Calculated properties

compound & symmetry & method & atomic volume [Å3/atom] \\
\hline
tetragonal AgIn$_2$Mg$_5$Rh$_2$ & P4/mbm, tetragonal & r²SCAN & 18.8 \\